Q: What does DFT (PBEsol) give for AlN (wurtzite), Sc content 8.33% of cation sites ((0001) film at +1% biaxial strain, one quasi-random Al44Sc4N48 cell) (remark: the same calculation in r2SCAN+rVV10 missed its lab check)?
A: The electromechanical coupling factor kt² is 13.9 %.

Q: What does DFT (PBEsol) give for Al0.83Sc0.17N (wurtzite), La content 4.17% of cation sites (stress-free, one quasi-random Al38Sc8La2N48 cell) (remark: the same calculation in r2SCAN+rVV10 missed its lab check)?
A: The electromechanical coupling factor kt² is 11.4 %.

Task: estimate the DFT (LDA) result for Ga0.75Sc0.25N (wurtzite), Y content 12.5% of cation sites (stress-free, one quasi-random Ga30Sc12Y6N48 cell) (remark: not checked against measurements).
Answer: electromechanical coupling factor kt² 17.7 %

Q: What does DFT (PBEsol) give for wurtzite-structure AlN containing 12.5 at.% zinc and 12.5 at.% zirconium relative to total cations (stress-free, one quasi-random Al36Zn6Zr6N48 cell) (remark: the same calculation in r2SCAN+rVV10 missed its lab check)?
A: The electromechanical coupling factor kt² is 13.6 %.

Task: estimate the DFT (PBEsol) result for wurtzite ZnO with tin substituted on 4.17% of cation sites and a compensating cation-vacancy concentration of 4.17% of cation sites (stress-free, one quasi-random Zn44Sn2O48 cell) (remark: not checked against measurements; the gap is narrow, which makes responses unsure).
Answer: electromechanical coupling factor kt² 17.7 %

Q: What does DFT (LDA) give for AlN (wurtzite), Gd content 8.33% of cation sites ((0001) film at +2% biaxial strain, one quasi-random Al44Gd4N48 cell) (remark: the same calculation in r2SCAN+rVV10 missed its lab check)?
A: The electromechanical coupling factor kt² is 15.4 %.

Task: estimate the DFT (PBEsol) result for wurtzite-structure AlN containing 8.33 at.% zinc and 8.33 at.% tin relative to total cations (stress-free, one quasi-random Al40Zn4Sn4N48 cell) (remark: the same calculation in r2SCAN+rVV10 missed its lab check).
Answer: electromechanical coupling factor kt² 7.6 %

Q: What does r2SCAN+rVV10 give for GaN (wurtzite), Sc content 45.8% of cation sites (stress-free, one quasi-random Ga26Sc22N48 cell) (remark: not checked against measurements)?
A: The electromechanical coupling factor kt² is 18.0 %.

Task: estimate the r2SCAN+rVV10 result for wurtzite-structure AlN containing 8.33 at.% magnesium and 8.33 at.% zirconium relative to total cations (stress-free, one quasi-random Al40Mg4Zr4N48 cell) (remark: this method missed its lab check).
Answer: electromechanical coupling factor kt² 10.9 %

Q: What does DFT (r2SCAN) give for wurtzite ZnO with Cd on 41.7% of the cation sites (stress-free, one quasi-random Zn28Cd20O48 cell) (remark: not checked against measurements; the gap is narrow, which makes responses unsure)?
A: The electromechanical coupling factor kt² is 10.9 %.

Q: What does DFT (LDA) give for GaN (wurtzite), Sc content 8.33% of cation sites ((0001) film at +3% biaxial strain, one quasi-random Ga44Sc4N48 cell) (remark: not checked against measurements)?
A: The electromechanical coupling factor kt² is 7.1 %.

Task: estimate the r2SCAN+rVV10 result for wurtzite AlN with Y on 8.33% of the cation sites, with the dopants confined to every second basal plane (stress-free, Al44Y4N48 cell) (remark: this method missed its lab check).
Answer: electromechanical coupling factor kt² 7.8 %

Task: estimate the r2SCAN+rVV10 result for Al0.67Sc0.33N (wurtzite), Ga content 8.33% of cation sites ((0001) film at +2% biaxial strain, one quasi-random Al28Sc16Ga4N48 cell) (remark: this method missed its lab check).
Answer: electromechanical coupling factor kt² 31.7 %

Q: What does DFT (r2SCAN) give for wurtzite AlN with hafnium substituted on 18.8% of cation sites and a compensating cation-vacancy concentration of 6.25% of cation sites (stress-free, one quasi-random Al36Hf9N48 cell) (remark: the same calculation in r2SCAN+rVV10 missed its lab check)?
A: The electromechanical coupling factor kt² is 21.2 %.

Q: What does DFT (PBEsol) give for wurtzite-structure AlN containing 12.5 at.% calcium and 12.5 at.% hafnium relative to total cations (stress-free, one quasi-random Al36Ca6Hf6N48 cell) (remark: the same calculation in r2SCAN+rVV10 missed its lab check)?
A: The electromechanical coupling factor kt² is 14.5 %.

Q: What does DFT (LDA) give for Al0.67Sc0.33N (wurtzite), In content 4.17% of cation sites (stress-free, one quasi-random Al30Sc16In2N48 cell) (remark: the same calculation in r2SCAN+rVV10 missed its lab check)?
A: The electromechanical coupling factor kt² is 25.4 %.